Computed values

Formula & Symmetry & System & Functional & Remark & Result \\
\hline
LuGaB2O5N & P1 & far pair & r²SCAN & - & net spin magnetic moment per cell 2 Bohr magnetons; largest atomic spin magnetic moment 0.506 Bohr magnetons; pair binding energy (negative = bound) -0.017 eV \\
ZnSeO$_{3}$ & No. 62 & phosphorus at the oxygen position (PO) (1-fold site), 8.33% P substitution & GGA-PBEsol & - & net spin magnetic moment per cell 1 Bohr magnetons; largest atomic spin magnetic moment 0.374 Bohr magnetons \\
ilmenite-type LiNbO$_{3}$ & No. 148 & rhodium at the niobium position (RhNb), on 1 of 8 sublattice sites & WC & - & net spin magnetic moment per cell 2 Bohr magnetons; largest atomic spin magnetic moment 0.966 Bohr magnetons \\
thoreaulite (Ta$_{2}$SnO$_{6}$) & - & iron at the tin position (FeSn), on 1 of 4 sublattice sites & GGA-PBEsol & - & net spin magnetic moment per cell 4 Bohr magnetons; largest atomic spin magnetic moment 3.268 Bohr magnetons \\
KGdTe$_{2}$ & No. 166 & neutral hydrogen interstitial ($\mathrm{H_{i}}$), periodic cell with 28 atoms & r²SCAN & doubtful: the run may have ended in a false, metastable or unconverged electronic or spin state & net spin magnetic moment per cell 50 Bohr magnetons \\
CuTa$_{2}$O$_{6}$ & No. 71 & tin at the tantalum position (SnTa), on 1 of 8 sublattice sites & LDA+U & - & net spin magnetic moment per cell 3 Bohr magnetons; largest atomic spin magnetic moment 0.624 Bohr magnetons \\
MgO$_{2}$ & No. 205 & gold at the magnesium position (AuMg), on 1 of 16 sublattice sites & PBEsol+SOC & - & net spin magnetic moment per cell 0.969 Bohr magnetons; largest atomic spin magnetic moment 0.441 Bohr magnetons; largest absolute orbital contribution to an atom's magnetic moment 0.244 Bohr magnetons \\
1T-PtS$_{2}$ & No. 164 & bismuth at the sulfur position (BiS), on 1 of 18 sublattice sites & r2SCAN+D3(BJ)-ATM & doubtful & net spin magnetic moment per cell 0.407 Bohr magnetons; largest atomic spin magnetic moment 0.059 Bohr magnetons \\
rhombohedral LaGaO3 & R-3c & Cd substituting for Ga, 1 in 6 & r²SCAN & - & net spin magnetic moment per cell 1 Bohr magnetons; largest atomic spin magnetic moment 0.129 Bohr magnetons \\
LaFe$_{2}$ & No. 227 & neutral oxygen interstitial ($\mathrm{O_{i}}$), periodic cell with 24 atoms & HSE & doubtful & net spin magnetic moment per cell 34.78 Bohr magnetons \\
Cs$_{2}$Cu$_{3}$SnF$_{12}$ & No. 166 & neutral vacant cesium site (VCs), periodic cell with 36 atoms & GGA-PBEsol & not the ground state; doubtful: the cell isn't fully relaxed & net spin magnetic moment per cell 4.576 Bohr magnetons; largest atomic spin magnetic moment 0.621 Bohr magnetons \\
ZrS$_{3}$ & No. 11 & iodine at the sulfur position (IS) (site 2 of 3), on 1 of 24 sublattice sites & r2SCAN+D3(BJ) & doubtful & net spin magnetic moment per cell 0.332 Bohr magnetons; largest atomic spin magnetic moment 0.097 Bohr magnetons \\
monoclinic InNbO$_{4}$ & - & molybdenum at the niobium position (MoNb), on 1 of 4 sublattice sites & r²SCAN & - & net spin magnetic moment per cell 1 Bohr magnetons \\
Rb$_{2}$ZnGe & No. 63 & neutral zinc on the germanium site (ZnGe), periodic cell with 32 atoms & WC & doubtful: a missing or small moment may come from starting with too little spin, or none & net spin magnetic moment per cell 0.000 Bohr magnetons; largest atomic spin magnetic moment 0.000 Bohr magnetons \\
fcc Co & - & substitutional scandium atom (ScCo), on 1 of 27 sublattice sites & AM05+SOC & doubtful & net spin magnetic moment per cell 39.56 Bohr magnetons \\
CaCr$_{2}$O$_{6}$ & No. 12 & yttrium at the calcium position (YCa), on 1 of 4 sublattice sites & r²SCAN & - & net spin magnetic moment per cell 9 Bohr magnetons; largest atomic spin magnetic moment 1.409 Bohr magnetons \\
Nb3Rh & Pm-3n & Mn substituting for Nb, 1 in 24 & HSE & doubtful & net spin magnetic moment per cell 4.17 Bohr magnetons \\
WMo3S4Te4 & Cm & neutral Te vacancy (site 1 of 4), 24-atom cell & r2SCAN+rVV10 & doubtful & net spin magnetic moment per cell 0.125 Bohr magnetons; largest atomic spin magnetic moment 0.111 Bohr magnetons \\
BaCa2MgSi2O8 & P-3 & Ag substituting for Ca, 1 in 6 & SOGGA & - & net spin magnetic moment per cell 0.999 Bohr magnetons; largest atomic spin magnetic moment 0.372 Bohr magnetons \\
CaInAlF6 & P312 & La substituting for Ca, 1 in 6 & WC & - & net spin magnetic moment per cell 1 Bohr magnetons; largest atomic spin magnetic moment 0.465 Bohr magnetons \\
chalcopyrite Ga$_{0.5}$Al$_{0.5}$As & - & neutral gallium on the arsenic site (GaAs), periodic cell with 40 atoms & GGA-PBEsol & doubtful & net spin magnetic moment per cell 0.142 Bohr magnetons; largest atomic spin magnetic moment 0.018 Bohr magnetons \\
RbNaO & No. 129 & neutral vacant sodium site (VNa), periodic cell with 24 atoms & PBEsol+D3(BJ) & - & net spin magnetic moment per cell 1 Bohr magnetons; largest atomic spin magnetic moment 0.185 Bohr magnetons \\
HfTi2SiO8 & Imm2 & neutral Ti vacancy (site 2 of 2), 48-atom cell & LDA & doubtful: the moment doesn't fit the electron count, so bands are partly filled on this k-mesh & net spin magnetic moment per cell 3.221 Bohr magnetons; largest atomic spin magnetic moment 0.472 Bohr magnetons \\
cubic Laves phase PuAl$_{2}$ & - & hafnium at the plutonium position (HfPu), on 1 of 16 sublattice sites & GAM & - & net spin magnetic moment per cell 6.024 Bohr magnetons; largest atomic spin magnetic moment 5.326 Bohr magnetons \\